Computed values

Compound  Symmetry  System  Method  Remark  Result
(10-10) 4H-SiC surface  -  8.0 Å slab, dangling bonds saturated with H  PET-MAD-S 1.6 (machine-learned potential)  -  γ (relative to bulk and molecular H₂) 0.078 J/m²
GaAl5PSb2As3  Pm  -  vdW-DF-C09  -  directionally averaged hole effective mass (harmonic mean) 0.183 m0
rock-salt SnTe  Fm-3m  neutral Te-on-Sn antisite, 32-atom cell  PBEsol  -  computed ε(lowest unoccupied) − ε(highest occupied) 0.000 eV
InSc₂N₃  P3m1, trigonal  point defect O_N (next to 4 Sc), dopant: O, 16.7%  vdW-DF  doubtful: the moment doesn't fit the electron count, so bands are partly filled on this k-mesh  cell spin magnetic moment 0.846 μB; largest local spin magnetic moment μ_spin 0.456 μB